formula & symmetry & system & theory & result \\
\hline
TaPtSe₄ & No. 12 & at 2 gigapascals & PBE+D3(BJ) & maximum distance from Ta to its first-shell neighbors 2.587 Å; relative volume variation -4.313 % \\
Ta₃NbSe₁₆I₂ & No. 22 & +2% [001] uniaxial strain & PBEsol & maximum distance from Ta to its first-shell neighbors 2.703 Å; average Poisson strain -0.258 % \\
AlTaO₄ & No. 60 & (010) biaxial strain, ε = +0.5% & PBEsol & maximum distance from Ta to its first-shell neighbors 2.076 Å; ε⊥ (normal to the (010) plane) -0.398 % \\
Ta₂O₅ & No. 65 & +1.5% [010] uniaxial strain & PBEsol & maximum distance from Ta to its first-shell neighbors 2.227 Å; average Poisson strain -0.428 % \\
Ta₃Ge₂Si₄ & No. 5 & -1% [100] uniaxial strain & PBE & maximum distance from Ta to its first-shell neighbors 3.308 Å; average Poisson strain 0.177 % \\
TaNb₂VO₁₀ & No. 6 & -1.5% [100] uniaxial strain & PBEsol & maximum distance from Ta to its first-shell neighbors 2.172 Å; average Poisson strain 0.281 % \\
InTaCl₈ & No. 3 & (010) biaxial strain, ε = +1.5% & PBE+D3(BJ) & maximum distance from Ta to its first-shell neighbors 2.576 Å; ε⊥ (normal to the (010) plane) -1.422 % \\
TaW₄ & No. 12 & (001) biaxial strain, ε = +2.4% & PBEsol & maximum distance from Ta to its first-shell neighbors 2.824 Å; ε⊥ (normal to the (001) plane) -1.939 % \\
PdTaNbSe6 & Cm & +1.5% biaxial strain in the (001) plane & r2SCAN+rVV10 & maximum distance from Ta to its first-shell neighbors 2.726 Å; ε⊥ (normal to the (001) plane) -0.456 % \\
TaMo₃S₈ & No. 25 & - & r2SCAN+D3(BJ) & maximum distance from Ta to its first-shell neighbors 2.443 Å \\
WTa3O8 & Cmmm & +3% biaxial strain in the (001) plane & PBE & maximum distance from Ta to its first-shell neighbors 2.113 Å; ε⊥ (normal to the (001) plane) -2.073 % \\
ScTaMo2 & P2/m & -2% biaxial strain in the (001) plane & PBE & maximum distance from Ta to its first-shell neighbors 3.330 Å; ε⊥ (normal to the (001) plane) 2.253 % \\
Ti₂TaCo₆Al₃ & No. 25 & (001) biaxial strain, ε = +1% & PBEsol & maximum distance from Ta to its first-shell neighbors 2.778 Å; ε⊥ (normal to the (001) plane) -1.146 % \\
HfTa₂C₃ & No. 71 & - & PBEsol & maximum distance from Ta to its first-shell neighbors 2.244 Å \\
HfTa₃C₄ & No. 12 & (100) biaxial strain, ε = +1% & r²SCAN & maximum distance from Ta to its first-shell neighbors 2.268 Å; ε⊥ (normal to the (100) plane) -0.627 % \\
NaLiGe2Ta2O10 & C2 & at 4 GPa & PBEsol & maximum distance from Ta to its first-shell neighbors 2.007 Å; relative volume variation -4.692 % \\
YScTa₂O₈ & No. 3 & +1% [010] uniaxial strain & PBEsol & maximum distance from Ta to its first-shell neighbors 2.178 Å; average Poisson strain -0.217 % \\
Li₂ScTa & No. 25 & -0.75% [100] uniaxial strain & LDA & maximum distance from Ta to its first-shell neighbors 3.088 Å; average Poisson strain 0.204 % \\
TaNbW2Mo2 & Amm2 & -1% uniaxial strain along [010] & PBEsol & maximum distance from Ta to its first-shell neighbors 2.797 Å; average Poisson strain 0.323 % \\
Ti₂TaAl₃ & No. 47 & (100) biaxial strain, ε = +1% & PBEsol & maximum distance from Ta to its first-shell neighbors 2.857 Å; ε⊥ (normal to the (100) plane) -0.524 % \\
TaNb₂C₃ & No. 71 & (001) biaxial strain, ε = +1% & PBE & maximum distance from Ta to its first-shell neighbors 2.260 Å; ε⊥ (normal to the (001) plane) -0.564 % \\
TaNbW₂C₂N₂ & No. 25 & (001) biaxial strain, ε = +4.5% & r²SCAN & maximum distance from Ta to its first-shell neighbors 2.295 Å; ε⊥ (normal to the (001) plane) -2.118 % \\
Ta₃VO₁₀ & No. 6 & at 9 gigapascals & LDA & maximum distance from Ta to its first-shell neighbors 2.222 Å; relative volume variation -7.736 % \\
TiNb₂TaO₈ & No. 6 & (010) biaxial strain, ε = +0.8% & r²SCAN & maximum distance from Ta to its first-shell neighbors 2.026 Å; ε⊥ (normal to the (010) plane) -0.665 % \\
TaW & No. 67 & (100) biaxial strain, ε = +1% & r²SCAN & maximum distance from Ta to its first-shell neighbors 3.352 Å; ε⊥ (normal to the (100) plane) -1.000 % \\
ordered Ta₁.₅Nb₀.₅O₅ & No. 25 & +3% [001] uniaxial strain & r²SCAN & maximum distance from Ta to its first-shell neighbors 2.311 Å; average Poisson strain -0.952 % \\
Pb₂BiTaO₆ & No. 38 & (001) biaxial strain, ε = +0.8% & PBE & maximum distance from Ta to its first-shell neighbors 1.936 Å; ε⊥ (normal to the (001) plane) -1.625 % \\
TaNb5N6 & Pmm2 & +0.5% biaxial strain in the (100) plane & PBEsol & maximum distance from Ta to its first-shell neighbors 2.213 Å; ε⊥ (normal to the (100) plane) -0.363 % \\
Ta₃CN₂ & No. 38 & +1.6% [100] uniaxial strain & PBEsol & maximum distance from Ta to its first-shell neighbors 2.186 Å; average Poisson strain -0.319 % \\
LaScTa₂O₈ & No. 8 & -1.5% [001] uniaxial strain & PBEsol & maximum distance from Ta to its first-shell neighbors 2.148 Å; average Poisson strain 0.298 % \\
Ta2NbC3 & Immm & -2.4% uniaxial strain along [100] & PBEsol & maximum distance from Ta to its first-shell neighbors 2.229 Å; average Poisson strain 0.616 % \\
M'-LuTaO₄ & No. 13 & +0.5% [010] uniaxial strain & r²SCAN & maximum distance from Ta to its first-shell neighbors 2.203 Å; average Poisson strain -0.091 % \\